Simulation summary

* fluorinated m-ZrO2(-111) with 18.0 F/nm², reaction Zr* + 4 F* + 3 Sn(acac)2(g) → Zr vacancy + ZrF(acac)3(g) + 3 SnF(acac)(g) at a top Zr atom (originally bonded to 6 F; already out on the surface, 6.4 Å from its lattice site), for a reconstructed variant of the surface, lateral cell area 1.33 nm²: ωB97M-V//r2SCAN+rVV10 (remark: r2SCAN+rVV10 missed its lab check on which materials etch; the surface has many rebuilt forms, and lower ones may exist; the surface is metastable, as it has a lower form) energy of the overall reaction per atom removed 1.68 eV
* gaseous Al(iPr)Cl, name: chloro(isopropyl)aluminium: binary-encounter-Bethe (BEB) theory on G0W0 levels//ωB97X-D3(BJ) (remark: not checked against measurements) total electron ionization cross section at 50 eV 15.5 Å², total electron ionization cross section at 70 eV 15.9 Å², total electron ionization cross section at 100 eV 15.1 Å², total electron ionization cross section at 200 eV 11.5 Å², total electron ionization cross section at 500 eV 6.52 Å², total electron ionization cross section at 1000 eV 3.90 Å²
* bare (1-102) surface of α-Al2O3, surface Al atom (bonded to 5 O, and to O of the adsorbate; 0.2 Å below the adsorbate-free surface's top heavy atom; Al-O 1.78 to 2.03 Å, Al-adsorbate O 1.81 Å) beside reacted acetylacetone (enol) (split into C5H7O2 (on Al) and H (on O)), 0.82 nm⁻² coverage: HSE06 ΔSCF on r2SCAN+rVV10 geometries (remark: other products may be lower) Al 2p3/2 CLS relative to the substrate component 0.35 eV
* zinc-blende GaP [F-43m], Te on P's site next to a vacancy of Ga, charge +1, spin 3/2, about C3v symmetry, nucleus: P with 4 Ga at 2.36 to 2.37 Å, 3.79 Å from the atom with the most spin, mean of 3 alike: HSE06 (remark: the ground state is unsure; the isotropic part lacks core polarization) A_iso(³¹P) 14.8 MHz, ³¹P anisotropic hyperfine coupling constant b (A∥ = a + 2b) 6.36 MHz
* diffusion of the interstitial F in bulk CsCl-type RuAl: PBEsol (remark: not checked against measurements) energy barrier for migration 0.12 eV
* adjacent Nb-on-Mo and F-on-S substitution pair in suspended monolayer 2H-MoS2: rev-vdW-DF2 (remark: a lower bound, as the guest's own compounds aren't counted; not checked against measurements) charge-neutral defect formation energy for molybdenum-rich growth, with niobium from the body-centered cubic metal and fluorine from F2 gas -3.64 eV, charge-neutral defect formation energy for sulfur-rich growth, with niobium from the body-centered cubic metal and fluorine from F2 gas -4.97 eV
* dimerized Si(100)-(2×1) with one terminal Si-F bond per dimer atom, etch step (*Si)2(*SiF)Si• + SF4(g) → (*Si)2(*SiF)SiF + SF3(g) (the dangling bond taking F from SF4), periodic slab with a lateral area of 1.18 nm²: HSE06-D3(BJ)//r2SCAN+rVV10 (remark: this method missed its lab check on barriers; semilocal DFT tends to lower or remove radicals' barriers) activation energy from the adsorbed state 0.31 eV, energy of the transition state with respect to the infinitely separated reactants 0.06 eV, back-reaction barrier from an intermediate 1.92 eV
* bare Mo(110), C atom (bonded to 2 H and 2 C) of intact adsorbed CpH, coverage 0.89 per nm²: r2SCAN ΔSCF on r2SCAN+rVV10 geometries (remark: not checked against measurements) core-level C 1s binding-energy shift (relative to C bonded to 2 H and 2 C in gaseous CpH, after adding the adsorbate-free surface's work function) -1.41 eV, initial-state part of the C 1s shift (relative to C bonded to 2 H and 2 C in gaseous CpH, after adding the adsorbate-free surface's work function) 1.50 eV, final-state (screening) part of the C 1s shift (relative to C bonded to 2 H and 2 C in gaseous CpH, after adding the adsorbate-free surface's work function) -2.91 eV
* gaseous PtF4, name: platinum tetrafluoride: G0W0@ωB97X-D3(BJ)//ωB97X-D3(BJ) (remark: not checked against measurements) IE of occupied level 1, numbered from the top with degenerate levels merged 12.5 eV, IE of occupied level 2, numbered from the top with degenerate levels merged 13.1 eV, IE of occupied level 3, numbered from the top with degenerate levels merged 13.4 eV, IE of occupied level 4, numbered from the top with degenerate levels merged 13.6 eV, IE of occupied level 5, numbered from the top with degenerate levels merged 14.2 eV, IE of occupied level 6, numbered from the top with degenerate levels merged 14.2 eV
* hydroxylated (101) surface of α-cristobalite SiO2, 4.9 OH nm⁻², all single silanols, reaction O-Cu(dmap)* + H2O → O-Cu(OH)* + Hdmap (co-reactant's ligand exchange; following O-H* + Cu(dmap)2 → O-Cu(dmap)* + Hdmap; the grafted Cu is bonded to one O and one OH of the surface; dmap = 1-dimethylamino-2-propoxo), 1.63 nm² slab cell: r2SCAN+rVV10 (remark: this method missed its lab check on barriers; the reference surface relaxed to a lower form) activation energy from the adsorbed state 0.94 eV, E_TS − E(separated reactants) 0.20 eV, reverse activation barrier measured from the adsorbed final state 0.32 eV, ΔE‡_overall, largest rise from any state to a subsequent one, desorption step included 2.18 eV
* a single Mg adatom at a B step (with a triangular microfacet) of Ti(0001): transition-state theory on RPBE with PBEsol's prefactor (remark: the same calculation in r2SCAN+rVV10 missed its lab check on barriers; the prefactor is assumed, and may be tenfold off) exchange rate per path for step descent at 25 °C 110 s⁻¹, exchange rate per path for step descent at 100 °C 13000 s⁻¹, exchange rate per path for step descent at 250 °C 3.2e+06 s⁻¹, exchange rate per path for step descent at 400 °C 6.8e+07 s⁻¹
* non-crystalline InGaZnO4 formed by cooling at 3 kelvin per picosecond, Ga atom (with a share of the trapped electrons; neighbours O at 1.84, 1.96 and 1.97 Å; nearest metal Zn at 2.44 Å; 1.64 Å from the defect) at an O vacancy holding one H (charge -1; as H on metal; the missing O was bonded to 2 Ga and 2 Zn; nearest metals Ga at 1.6 Å, Zn at 1.7 Å, Zn at 2.0 Å, Ga at 2.5 Å and Zn at 3.4 Å): r2SCAN (remark: such values missed their lab check; a learned potential made the glass; it may ionize in a larger cell; metals trap two of the electrons, and in HSE06 such forms are almost never as stable as charge +1; the sign means little, as η is near 1) gallium-71 quadrupolar coupling C_Q 20.0 MHz, asymmetry parameter η of the electric field gradient tensor 0.86